DFT results

compound, system, functional, remark, ¹⁷O NMR quadrupolar coupling parameter C_Q [MHz]
melt-quenched amorphous InGaZnO4 (quench rate 3 K/ps), "O atom (bonded to 1 In, 2 Ga and 1 Zn; 3.93 Å from the defect) at interstitial H (charge +1; as a hydroxyl; nearest metals Ga at 2.3 Å, In at 2.5 Å, In at 2.8 Å, In at 3.1 Å and Zn at 3.2 Å)", LAK on r2SCAN geometries, such values missed their lab check; a learned potential made the glass, 4.68